Calculated properties

Crystal, Symmetry, System, Theory, Remark, Result
"HfO2(-111) (monoclinic, fluorinated, F coverage 18.3 nm⁻²)", -, "Si atom (bonded to 4 O) of intact adsorbed Si(OEt)4, adsorption density 0.76 nm⁻²", r²SCAN on r²SCAN+rVV10 geometries, "the surface is metastable, as it has a lower form; a bond of the surface opens", ground-state QTAIM charge of Si 3.18 e; atoms-in-molecules (AIM) charge on Si with the core vacancy present and its charge counted 3.39 e; change in adsorbate Bader electron population from the ground state to the core-hole state (overestimates electron transfer) 0.09
InGaAs2, -, "recoiling Ga atom, CuAu-ordered zinc blende structure, bonded to 4 As, 144-atom cell at 0 K, kicked about 3° off [100], 51° from pointing at a bonded neighbour, on a line that passes 1.9 Å from the As atom 4.5 Å ahead, one trajectory after a recoil of 17.2 eV", r²SCAN molecular dynamics, -, instantaneous KE of the primary recoil (t = 58.63 fs) 8.46 eV; instantaneous KE of the primary recoil (t = 87.43 fs) 0.68 eV; instantaneous KE of the primary recoil (t = 130.37 fs) 0.08 eV; instantaneous KE of the primary recoil (t = 193.68 fs) 0.01 eV; instantaneous KE of the primary recoil (t = 291.18 fs) 0.22 eV; instantaneous KE of the primary recoil (t = 440.26 fs) 0.06 eV
H2O* + I* → HI* + OH* over the Mo/Si-terminated (110) face of tetragonal MoSi2, -, -, r²SCAN+rVV10//rev-vdW-DF2, the same calculation in rev-vdW-DF2 missed its lab check, barrier height from the separately adsorbed reactants 0.93 eV
amorphous gallium zinc oxide with an atomic Ga:Zn ratio of 1:2, -, "O atom (bonded to 3 Ga; 2.76 Å from the defect) at interstitial H (charge +1; as a hydroxyl; nearest metals Ga at 2.4 Å, Zn at 2.5 Å, Zn at 2.6 Å, Zn at 2.8 Å and Ga at 2.9 Å)", LAK on r²SCAN geometries, such values missed their lab check; a learned potential made the glass; includes a lasting rearrangement of the glass, ¹⁷O quadrupolar coupling constant C_Q 5.22 MHz
the reaction Ni(tmeda)(CH3)Cl* → Ni(tmeda)Cl* + CH3* on Al-terminated Ni2Al3(10-11), -, tmeda: tetramethylethylenediamine, harmonic transition-state theory on optB88-vdW//rev-vdW-DF2, the same calculation in rev-vdW-DF2 missed its lab check on barriers, "log₁₀(k_−1/s⁻¹), reverse step, per site with θ = 1 for each reacting adsorbate, T = 300 °C 2.4"
orthorhombic Ni2Si (dinickel silicide), "Pnma, #62", "interstitial argon atom (Ar_i), another low site, Ar takes a site of Si and pushes that atom out, Ar next to 10 Ni and 1 Si, host Si/Ni displaced off the lattice sites, 0.21 Å from the nearest ideal Si site", DFT-r2SCAN, -, "smallest ħω of the three localized Ar modes in a rigid host lattice 26 meV; Ar LVM energy (middle of 3 modes, fixed host) 27 meV; highest Ar vibrational frequency ħω in the rigid-lattice approximation 30 meV"
Ru(dmbd)(CO)3 adsorbed on Ru(10-15), -, "dmbd: 2,3-dimethylbutadiene", optB88-vdW//rev-vdW-DF2, the same calculation in rev-vdW-DF2 missed its lab check on binding energies, "adsorption Gibbs free energy ΔG_ads(T, p) at T = 200 °C and p = 10 Pa, harmonic approximation -3.18 eV; adsorption Gibbs free energy ΔG_ads(T, p) at T = 300 °C and p = 10 Pa, harmonic approximation -2.86 eV; adsorption Gibbs free energy ΔG_ads(T, p) at T = 400 °C and p = 10 Pa, harmonic approximation -2.54 eV"
amorphous In-Ga-Zn oxide (In:Ga:Zn = 1:1:4), -, "In atom (bonded to 6 O; 3.96 Å from the defect) at an O vacancy holding one H (charge -1; as H on metal; the missing O was bonded to 1 Ga and 2 Zn; nearest metals Zn at 1.4 Å, Ga at 1.8 Å, Zn at 2.0 Å, Zn at 3.4 Å and In at 3.6 Å)", DFT-r2SCAN, "such values missed their lab check, which had only other elements; a learned potential made the glass; it may ionize in a larger cell; metals trap two of the electrons, and in HSE06 such forms are almost never as stable as charge +1", quadrupole coupling constant C_Q of ¹¹⁵In 230 MHz; quadrupole asymmetry parameter η 0.80
Ti substituting for Si at the coincidence interface of Si-terminated CoSi2(111) with Ti(0001), -, "solute coverage 1 atom per 0.86 nm², 7:12 coincidence cell, 10.9° rotation, Ti strained -2.2% and -2.2%", RPBE, "the same calculation in r2SCAN missed its lab check; an idealized interface, with no sites tried inside the Ti; the partner has distorted; the fracture surfaces are metastable; the interface was relaxed in a higher electronic state; the conductor would break within itself first", "Rice-Wang change in cleavage work per impurity atom (negative when embrittling), impurity left on the CoSi2 side of the cleaved interface 0.08 eV"
cubic NiAl (nickel monoaluminide), "Pm-3m, #221", "cadmium diffusion by exchange with a vacancy, substituting for Ni, as a complex with a vacant Ni site", DFT-r2SCAN, this method missed its lab check; an upper bound, activation energy for diffusion with a frozen-in vacancy concentration 2.67 eV
potassium-doped tetragonal Hf0.5Zr0.5O2 (space group P42/nmc) with K on 6.25% of its cation sites and compensating vacancies on 4.69% of its O sites, -, "zero external stress, random alloy modelled by one Hf15Zr15K2O61 SQS", r²SCAN+rVV10, "the tetragonal cell is distorted, and is tetragonal only on average", ⟨Z*⟩ of K 1.21 e; ⟨Z*⟩ of Hf 5.19 e; ⟨Z*⟩ of Zr 5.30 e; ⟨Z*⟩ of O -2.62 e
clean aluminum (111) surface, -, "ordered monolayer of the phosphonic acid C18H39O3P (R-PO(OH)2 → RPO3* + H2, R = octadecyl), grafting density 4.84 molecules/nm², 1 per simulation cell", BEEF-vdW on rev-vdW-DF2 geometries, "not checked against measurements; a thicker slab binds a little more weakly; the molecules pull a cation off the surface, and may etch it", "ΔE_rxn per molecule (vs uncoated surface + gas, negative if favourable) -4.73 eV"